Calculated properties

crystal	system	method	remark	result
gaseous Ru(C4H6)(CO)	name: (butadiene)(carbonyl)ruthenium	B2GP-PLYP-D3(BJ)//ωB97X-D3(BJ)	not checked against measurements	vertical ionisation energy (VIE) 7.73 eV; adiabatic ionization energy 7.22 eV; vertical electron affinity EA_v 0.65 eV; adiabatic electron affinity E_ea 0.97 eV; vertical detachment energy (VDE) of the anion 1.20 eV
gaseous 4-MeC6H4NH2	name: 4-methylaniline	r²SCAN-D4//ωB97X-D3(BJ)	this method's mean absolute error is over its lab check's limit	vertical ionisation energy (VIE) 7.47 eV
gaseous LaF	name: lanthanum monofluoride	r²SCAN-D4//ωB97X-D3(BJ)	not a one-electron transition, so may not be a spectrum's first strong band	vertical ionisation energy (VIE) 5.63 eV
gaseous SiH2(OH)	name: dihydrido(hydroxo)silicon	B2GP-PLYP-D3(BJ)//ωB97X-D3(BJ)	not checked against measurements	vertical ionisation energy (VIE) 8.29 eV; adiabatic ionization energy 7.23 eV; vertical electron affinity EA_v 0.41 eV; adiabatic electron affinity E_ea 1.04 eV; vertical detachment energy (VDE) of the anion 1.77 eV